Task: estimate the HSE06 result for rhombohedral CdZn<sub>25</sub>OS<sub>25</sub> in R3, No. 146.
Answer: crystal density 4.14 g/cm3

Q: What does PBE give for LaIr3 in Pm-3m?
A: The crystal density is 16.60 g/cm3, the ΔE vs. competing phases is 416 meV/atom, the cohesive energy is 6.67 eV/atom and the DOS at E<sub>F</sub> is 0.97 per eV per atom.

Task: estimate the r²SCAN+rVV10 result for tetragonal LaBiOSe<sub>2</sub> in P4/nmm, No. 129.
Answer: crystal density 6.96 g/cm3, ΔE vs. competing phases -7 meV/atom and cohesive energy 4.93 eV/atom

Q: What does r²SCAN+rVV10 give for half-Heusler TiPtSn in F-43m, No. 216?
A: The crystal density is 10.23 g/cm3 and the cohesive energy is 5.77 eV/atom.

Q: What does r²SCAN+rVV10 give for monoclinic AuInCl<sub>6</sub> in C2, No. 5?
A: The crystal density is 4.17 g/cm3, the ΔE vs. competing phases is 34 meV/atom and the cohesive energy is 2.71 eV/atom.

Q: What does r²SCAN give for chalcopyrite CuGaS<sub>2</sub>?
A: The crystal density is 4.41 g/cm3, the ΔE vs. competing phases is -69 meV/atom and the cohesive energy is 3.86 eV/atom.
Experiment gives it a density of 4.35 g/cm³ (gallite, calculated from X-ray cell).

Task: estimate the PBE result for orthorhombic CsPt<sub>2</sub> in Cmmm, No. 65.
Answer: crystal density 9.32 g/cm3, ΔE vs. competing phases 126 meV/atom, cohesive energy 3.83 eV/atom and DOS at E<sub>F</sub> 1.31 per eV per atom

Task: estimate the r²SCAN result for monoclinic Ba<sub>2</sub>P<sub>2</sub>O<sub>7</sub> in C2/c, No. 15.
Answer: crystal density 4.42 g/cm3, ΔE vs. competing phases 18 meV/atom and cohesive energy 5.79 eV/atom
In experiments on Ba2P2O7 (phase not stated), the density is 3.9 g/cm³ (293 K).

Q: What does r²SCAN give for SmIr2B2 in Fddd?
A: The crystal density is 12.47 g/cm3, the ΔE vs. competing phases is -49 meV/atom and the DOS at E<sub>F</sub> is 0.41 per eV per atom.

Task: estimate the r²SCAN result for tetragonal Ti<sub>2</sub>Ge<sub>2</sub>SbS in P4/nmm, No. 129.
Answer: crystal density 6.32 g/cm3, ΔE vs. competing phases 82 meV/atom, cohesive energy 4.46 eV/atom and DOS at E<sub>F</sub> 0.28 per eV per atom

Task: estimate the PBE result for tetragonal KNi<sub>2</sub>S<sub>2</sub> in I4/mmm, No. 139.
Answer: crystal density 3.96 g/cm3, ΔE vs. competing phases 52 meV/atom, cohesive energy 3.91 eV/atom and DOS at E<sub>F</sub> 0.95 per eV per atom

Q: What does r²SCAN+rVV10 give for rhombohedral Ca<sub>2</sub>BiI in R-3m, No. 166?
A: The crystal density is 4.92 g/cm3, the ΔE vs. competing phases is 25 meV/atom and the cohesive energy is 3.46 eV/atom.